non-crystalline HfO2 with 6.7 surface OH groups per square nanometer, full inhibitor layer of trimethylamine (bound by NMe3 → NMe3*), surface cell area 1.19 nm², 1.7 molecules nm⁻² by ωB97M-V//r2SCAN+rVV10 (remark: r2SCAN+rVV10 missed its lab check on layers' densities and losses; one more molecule would fit; one patch of a glass that a learned potential made; this layer may not form) -> total reaction energy of the layer divided by its number of molecules -1.06 eV, reaction energy for re-adsorption of the most weakly bound molecule -0.81 eV